compound  space group  system  method  remark  energy change of the overall reaction per etched atom [eV]
ZrF4 (β polymorph), (-111) surface  -  reaction Zr* + 4 F* + NH3(g) → Zr vacancy + ZrF4(NH3)(g) at a top Zr atom (originally bonded to 6 F), 1.80 nm² surface cell  RPBE//r2SCAN+rVV10  not checked against measurements  -0.16
GaF3 bulk  R-3c  etch reaction GaF3(s) + 2 CH4(g) → GaF(CH3)2(g) + 2 HF(g)  ωB97M-V//r2SCAN+rVV10  only r2SCAN+rVV10 has a lab check's verdict  4.24
bulk MnCl2  R-3m  etch reaction MnCl2(s) + 2 CH4(g) → Mn(CH3)2(g) + 2 HCl(g)  RPBE//r2SCAN+rVV10  only r2SCAN+rVV10 has a lab check's verdict  5.13
(111) surface of BaF2  -  reaction Ba* + 2 F* + SiI4(g) → Ba vacancy + BaFI(g) + SiFI3(g) at a top Ba atom (originally bonded to 7 F), 1.48 nm² surface cell  RPBE//r2SCAN+rVV10  r2SCAN+rVV10 missed its lab check on which materials etch  3.47
AgCl bulk  Fm-3m  etch reaction AgCl(s) + HNMe2(g) → Ag(NMe2)(g) + HCl(g)  RPBE//r2SCAN+rVV10  only r2SCAN+rVV10 has a lab check's verdict  2.60
bare β-Ga2O3(010)  -  reaction Ga* + 3 HCl(g) + 2 pyridine(g) → Ga vacancy holding 3 H + GaCl3(py)2(g) (py = pyridine) at a top Ga atom (originally bonded to 3 O), 1.37 nm² cell  HSE06-D3(BJ)//r2SCAN+rVV10  not checked against measurements; the surface is metastable, as it has a lower form  -6.05
fluorinated alpha-Al2O3(0001), 10.2 F/nm²  -  reaction Al* + 3 F* + 2 pyridine(g) → Al vacancy + AlF3(py)2(g) (py = pyridine) at a top Al atom (originally bonded to 3 F and 3 O), with surface reconstruction, 1.37 nm² surface cell  RPBE//r2SCAN+rVV10  not checked against measurements; the starting site has a lower form; the surface has many rebuilt forms, and lower ones may exist  0.91
α-AlF3(01-12) with one extra AlF3 formula unit  -  reaction Al* + 3 F* + 2 SiBr4(g) → AlFBr2(g) + 2 SiFBr3(g) at the added Al atom (originally bonded to 5 F), 1.92 nm² surface cell  RPBE//r2SCAN+rVV10  r2SCAN+rVV10 missed its lab check on which materials etch  1.29
bulk MgF2  P42/mnm  etch reaction MgF2(s) + 2 pyridine(g) → MgF2(py)2(g) (py = pyridine)  r2SCAN+rVV10  -  1.73
LaCl3(10-10)  -  reaction La* + 3 Cl* + Hhfac(g) → La vacancy + LaCl2(hfac)(g) + HCl(g) at a top La atom (originally bonded to 8 Cl), 1.96 nm² cell  ωB97M-V//r2SCAN+rVV10  r2SCAN+rVV10 missed its lab check on which materials etch  4.77
ZnCl2 bulk  Pna21  etch reaction ZnCl2(s) + 2 N2H4(g) → ZnCl2(N2H4)2(g)  ωB97M-V//r2SCAN+rVV10  only r2SCAN+rVV10 has a lab check's verdict  -0.46
fluorinated wurtzite ZnO(10-10) with 11.9 F/nm²  -  reaction Zn* + 2 F* + TMEDA(g) → Zn vacancy + ZnF2(TMEDA)(g) (TMEDA = tetramethylethylenediamine) at a top Zn atom (originally bonded to 4 F and 1 O), 1.34 nm² surface cell  rev-vdW-DF2//r2SCAN+rVV10  not checked against measurements; the surface is metastable, as it has a lower form  0.58